Computed values

monoclinic (P21/c) HfO2 with Ti on 12.5% of the cation sites (clamped to the polar phase's (001) plane at +2% biaxial strain, in its own lowest orientation, one quasi-random Hf28Ti4O64 cell) was studied in DFT-PBEsol (remark: not checked against measurements), where its shortest lattice parameter of the pseudocubic cell equals 5.077 Å, its intermediate pseudocubic lattice constant equals 5.078 Å and its max(a_pc, b_pc, c_pc) equals 5.312 Å. Within r2SCAN+rVV10, monoclinic (P21/c) ZrO2 with uncompensated vacancies on 1.56% of the O sites (clamped to the polar phase's (111) plane at +2% biaxial strain, in its own lowest orientation, Zr32O63 cell) (remark: not checked against measurements) is found to have a shortest lattice parameter of the pseudocubic cell of 4.972 Å, an intermediate pseudocubic lattice constant of 5.120 Å and a max(a_pc, b_pc, c_pc) of 5.343 Å. antipolar orthorhombic (Pbca) ZrO2 doped with 6.25 cat.% Y, charge-compensated by oxygen vacancies on 1.56% of the O sites (in-plane cell vectors of the polar phase's (001) plane scaled by 0% biaxial strain, own orientation of lowest energy, one special quasi-random Zr30Y2O63 cell) was studied in r2SCAN+rVV10 (remark: not checked against measurements), where its shortest lattice parameter of the pseudocubic cell equals 5.057 Å, its intermediate pseudocubic lattice constant equals 5.076 Å and its max(a_pc, b_pc, c_pc) equals 5.281 Å. Within DFT-r2SCAN, Ti-doped monoclinic Hf0.5Zr0.5O2 (P21/c) with 6.25% of cation sites substituted (in-plane cell vectors of the polar phase's (111) plane scaled by -2% biaxial strain, own orientation of lowest energy, one special quasi-random Hf15Zr15Ti2O64 cell) (remark: not checked against measurements; the monoclinic phase is strongly distorted) is found to have a shortest lattice parameter of the pseudocubic cell of 5.042 Å, an intermediate pseudocubic lattice constant of 5.153 Å and a max(a_pc, b_pc, c_pc) of 5.364 Å.